PET-OMAD-S (machine-learned potential) run on Sr3PSb (space group Pmm2) finished: ΔEf = -0.9 eV/atom
MACE-MPA-0 (machine-learned potential) run on Cu4PbP10 (space group R3m) finished: ΔEf = -0.1 eV/atom
PBEsol run on Co3Ni3S4Sn4 (space group Cm, No. 8) finished: ΔEf = -0.4 eV/atom
PBE run on B2Co5CrTa2 (space group P4/mbm, No. 127) finished: ΔEf = -0.3 eV/atom
MACE-MPA-0 (machine-learned potential) run on CaO2Sn (space group R3m, No. 160) finished: ΔEf = -2.0 eV/atom
PET-OMat-S (machine-learned potential) run on CuTa (space group Pm-3m) finished: ΔEf = 0.2 eV/atom
PBE run on Ge2Si3 (space group R3m, No. 160) finished: ΔEf = 0.0 eV/atom
PBEsol run on Hf2ZrTiO8 (space group Pmm2) finished: ΔEf = -3.4 eV/atom
PBE run on Ga2InO6Sc (space group R3, No. 146) (remark: doubtful: it includes the strain energy of another functional's geometry) finished: ΔEf = -2.1 eV/atom
PBE run on Ca3O7PV (space group I4mm, No. 107) finished: ΔEf = -2.5 eV/atom
PBE run on NbO4Ti (space group Cmmm, No. 65) finished: ΔEf = -2.8 eV/atom
r2SCAN run on AlAs2Ga (space group Pm, No. 6) (remark: doubtful: it includes the strain energy of another functional's geometry) finished: ΔEf = -0.5 eV/atom
PBE run on La3O6Ti (space group Pm, No. 6) finished: ΔEf = -3.3 eV/atom
PBEsol run on C3Fe17Y2 (space group R-3m, No. 166) finished: ΔEf = -0.1 eV/atom
rSCAN run on In5GaP3As3 (space group Cm) (remark: doubtful: it includes the strain energy of another functional's geometry) finished: ΔEf = -0.4 eV/atom
LDA run on Bi3GeSbSe7 (space group P3m1, No. 156) finished: ΔEf = -0.3 eV/atom
PBE run on HgBe3S4 (space group P3m1) finished: ΔEf = -0.7 eV/atom
vdW-DF-cx run on Al2AsIn4P3Sb2 (space group Cm, No. 8) finished: ΔEf = -0.2 eV/atom
SevenNet-l3i5 (machine-learned potential) run on AlBN2 (space group Pmm2, No. 25) (remark: doubtful: it includes the strain energy of another functional's geometry) finished: ΔEf = -0.8 eV/atom
r2SCAN run on Al4As3P (space group P-4m2, No. 115) finished: ΔEf = -0.7 eV/atom
LDA run on GaSi (space group I-4m2, No. 119) finished: ΔEf = 0.2 eV/atom
PBE run on GaHgSb2Zn (space group P2/m, No. 10) finished: ΔEf = 0.1 eV/atom
r2SCAN run on AsCrPt (space group P-62m, No. 189) (remark: doubtful: it includes the strain energy of another functional's geometry) finished: ΔEf = -0.3 eV/atom
PET-OMat-S (machine-learned potential) run on AgIrMoTa (space group Pmm2, No. 25) finished: ΔEf = 0.1 eV/atom
SevenNet-l3i5 (machine-learned potential) run on Hf3SnO8 (space group Pmm2) finished: ΔEf = -3.0 eV/atom
PBE run on Co4NbSi4Zr (space group C2/m, No. 12) (remark: doubtful: it includes the strain energy of another functional's geometry) finished: ΔEf = -0.7 eV/atom
PBE run on PAsO4 (space group Cmcm) finished: ΔEf = -1.6 eV/atom
PET-OMat-S (machine-learned potential) run on PbGe3 (space group P3m1) finished: ΔEf = 0.2 eV/atom
rev-vdW-DF2 run on CdPb5S4Se2 (space group Amm2, No. 38) finished: ΔEf = -0.5 eV/atom
PBE+D3(BJ) run on Au5Sb (space group R32) (remark: doubtful: it includes the strain energy of another functional's geometry) finished: ΔEf = 0.0 eV/atom
r2SCAN run on Mg3S2Se (space group Cm, No. 8) finished: ΔEf = -1.6 eV/atom
r2SCAN run on Ni2SiGe (space group P4/mmm) (remark: doubtful: it includes the strain energy of another functional's geometry) finished: ΔEf = -0.1 eV/atom